## hafnium mononitride (Fm-3m, #225), random substitution of hafnium by molybdenum, 24% of Hf sites, equivalent to 12.0 per 100 total lattice sites
PBEsol results
typical nearest-neighbour Mo–Mo separation: 3.12 Å
typical d_NN(Mo→Hf): 2.92 Å
typical d_NN(Mo→N): 2.18 Å
typical nearest-neighbour Hf–Hf separation: 3.08 Å
typical d_NN(Hf→N): 2.17 Å
typical nearest-neighbour N–N separation: 3.05 Å